{"formula": "ScAsTe", "sg": "P4/nmm", "case": "neutral Te vacancy, 24-atom cell", "xc": "DFT-HSE06", "remark": "doubtful", "density of states within about 0.4 eV of the Fermi level [states/eV per atom]": 0.175}
{"formula": "tetragonal Fe4Y3B4C3", "sg": "I4/mmm", "xc": "mBEEF", "density of states within about 0.4 eV of the Fermi level [states/eV per atom]": 0.438, "spin polarisation near the Fermi level [%]": -43.76, "largest spin moment on one atom [μB]": 1.997}
{"formula": "NbSe2", "sg": "P63/mmc", "xc": "MS2", "density of states within about 0.4 eV of the Fermi level [states/eV per atom]": 0.606}
{"formula": "orthorhombic Pt3PdZr2Mg2", "sg": "Imm2", "xc": "DFT-r2SCAN", "density of states within about 0.4 eV of the Fermi level [states/eV per atom]": 0.536, "energy of mixing from MgZrPd2 and MgZrPt2 in the P63/mmc structure [meV/atom]": -12.12}
{"formula": "ZrPdAl5", "sg": "P4/mmm", "case": "Pt substituting for Pd, 1 in 4", "xc": "DFT-r2SCAN", "density of states within about 0.4 eV of the Fermi level [states/eV per atom]": 0.355}
{"formula": "cubic Cu5Sc", "sg": "F-43m", "case": "neutral vacancy on the copper sublattice (VCu) (16-fold site), supercell of 48 atoms", "xc": "optB86b-vdW", "remark": "doubtful: a label or description may not fit the structure that was computed", "density of states within about 0.4 eV of the Fermi level [states/eV per atom]": 0.514}
{"formula": "trigonal Sc2C", "sg": "P-3m1", "xc": "optB86b-vdW", "density of states within about 0.4 eV of the Fermi level [states/eV per atom]": 0.846}
{"formula": "tetragonal IrFe7", "sg": "P4/mmm", "case": "ruthenium atom occupying an iridium lattice site (RuIr), 1 in every 4 substituted", "xc": "TM", "density of states within about 0.4 eV of the Fermi level [states/eV per atom]": 0.813, "spin polarisation near the Fermi level [%]": 25.42, "net spin moment of the cell [μB]": 70.53, "largest spin moment on one atom [μB]": 2.497}
{"formula": "tetragonal AgIrBa2N", "sg": "P4/mmm", "case": "neutral vacancy on the iridium sublattice (VIr), supercell of 30 atoms", "xc": "optB88-vdW", "density of states within about 0.4 eV of the Fermi level [states/eV per atom]": 0.481}
{"formula": "Ti2WNb2C5", "sg": "R3m", "case": "Hf substituting for Nb (site 2 of 2), 1 in 8", "xc": "DFT-HSE06", "remark": "doubtful: the cells may differ in a second way, such as a distortion that only some of them made, so their differences needn't come from the stated change", "density of states within about 0.4 eV of the Fermi level [states/eV per atom]": 0.224}
{"formula": "La2Rh3AuGa4", "sg": "P-4m2", "case": "neutral Rh vacancy (4-fold site), 30-atom cell", "xc": "DFT-HSE06", "density of states within about 0.4 eV of the Fermi level [states/eV per atom]": 0.550}
{"formula": "hexagonal Al3RhTa2", "sg": "P63/mmc", "case": "vanadium atom occupying a tantalum lattice site, 1 in every 12 substituted", "xc": "HSE12s", "density of states within about 0.4 eV of the Fermi level [states/eV per atom]": 0.495}